Computed values

crystal; theory; remark; substitution energy (F taken from gaseous HF minus ½ H2, N returned to gaseous NH3 minus 3/2 H2) [eV]
F in place of one N atom 4.8 Å below the N-terminated ε-TaN(10-11) surface; r2SCAN+rVV10 on rescaled rev-vdW-DF2 geometries; the same calculation in rev-vdW-DF2 missed its lab check on pure metals; 3.55